Calculated properties

At the PBEsol level, BaSiCl6 (Fm-3m, no. 225) shows a shear modulus (Hill average) of 7.34 GPa, a Young's modulus (Hill average) of 19.99 GPa, an elastic constant C11 of 61.44 GPa, an elastic constant C12 of 5.33 GPa, an elastic constant C44 of 1.57 GPa and a highest zone-centre vibration of the computed cell of 386.0 cm⁻¹.
According to PBEsol, PtGe (P4/nmm) has a phonon-limited resistivity at 300 K of 11.2 μΩ cm.
At the PBEsol level, Ge3SnS2Se2 (Cmmm) shows a bulk modulus of 66 GPa.
At the LDA level, ordered GeS0.2Se0.2Te0.6 (Cm, no. 8) (biaxially strained by -1% in the (001) plane) shows a computed band gap of 0.36 eV.
According to MACE-MPA-0 (machine-learned potential), NaLiTeO4 (I-4, no. 82) (remark: doubtful: it relaxed to a cell whose proportions differ from the given one's by over 8%) has a formation energy of -1.55 eV/atom.
According to PBEsol, MoRu2Si (P4/mmm, no. 123) has a bulk modulus of 297 GPa.
At the LDA level, SrMgAg2Si2 (P-3m1) shows a density of states within about 0.2 eV of the Fermi level of 0.408 states/eV per atom.
According to LDA, Ca2Mg2SeS3 (Amm2) (remark: doubtful) has a mean electron effective mass of 0.55 m_e.
At the LAK level, Sr2CaInO (P4/mmm, no. 123) shows a formation energy of -1.49 eV/atom.
According to optB86b-vdW, PdAu2In (I-4m2, no. 119) has a density of states within about 0.2 eV of the Fermi level of 0.396 states/eV per atom, a mean Fermi velocity of 8.625 10⁵ m/s and an energy relative to the P4/mmm structure of 8.47 meV/atom.
At the HSE06 level, Bi2O2Se (I4/mmm) (at 2.5 GPa) shows a computed smallest direct gap of 2.276 eV.
At the PBEsol level, ZrNb2Pd3Zn6 (Imm2, no. 44) shows an elastic Debye temperature of 263.1 K.